* A15 AlMo3 (Pm-3n, cubic): r2SCAN meta-GGA cell volume per atom 15 Å³ per atom
* Al2MgSe4 (I-4, tetragonal): HSE06 hybrid DFT cell volume per atom 26 Å³ per atom
* Sn2CuPd2Ni3 (Pm, monoclinic): GGA-PBEsol cell volume per atom 14 Å³ per atom
* VAu3O4 (I-42m, tetragonal): GGA-PBEsol cell volume per atom 15 Å³ per atom